First-principles data

crystal	space group	system	theory	remark	result
Sc4Pd3	R-3m, rhombohedral	-	SOGGA11	-	volume 20.6 Å³ per atom
Au2C2N2TeSe	P3m1, trigonal	-	MACE-MPA-0 (machine-learned potential)	-	formation energy 0.38 eV per atom
TiTaCu5Pt	Pmm2, orthorhombic	ε_biax = -3.6% in the (001) plane	PET-MAD-S 1.6 (machine-learned potential)	-	energy relative to the unstrained cell 30.90 meV/atom; mean in-plane stress, positive in tension -10.39 GPa
Ti4CoIr8Al3	P4/mmm, tetragonal	under 8 GPa	HSEsol	-	volume 13.4 Å³ per atom
C5H4N2Se2	P2_1/m, monoclinic	under 1 GPa	r2SCAN+D3(BJ)	-	longest distance from Se to its first shell of neighbours 1.887 Å; change in volume -4.822 %
TaPt2Ni	I4/mmm, tetragonal	-	rev-vdW-DF2	-	theoretical band gap 0.00 eV
Ti6Y2N	P-3m1, trigonal	keeping the Ti6In2N lattice	r2SCAN meta-GGA	-	mean distance to the nearest neighbour 2.240 Å; mean distance from the Y site to its 12 nearest neighbours 2.980 Å
COS	R3m, rhombohedral	-	mTASK	-	theoretical band gap 6.46 eV
ZrCu2Sb	P63/mmc	-	DFT (PBEsol)	without LO-TO splitting	highest zone-center phonon 197 cm⁻¹
RbHg4P3	R-3m, rhombohedral	-	r2SCAN meta-GGA	-	volume 26.3 Å³ per atom
ScInS3	Cmc2_1, orthorhombic	-	rev-vdW-DF2	-	median energy of the optical transitions 4.590 eV
TiSSe	I212121	+2% uniaxial strain along [010]	DFT (PBEsol)	-	electron effective mass 1.37 electron masses
ScPtAgAl	F-43m, cubic	-	DFT (PBEsol)	-	lowest optical phonon at the zone centre (negative if imaginary) 77.56 cm⁻¹
SrAu3Ni2	P6/mmm	-	SevenNet-0 (machine-learned potential)	-	formation energy -0.27 eV per atom
RuGe	P6/mmm, hexagonal	-	PET-OMat-S (machine-learned potential)	-	volume 16.8 Å³ per atom
Ba2SrWSe6	C2/m	-	revM06	doubtful	theoretical smallest direct gap 2.090 eV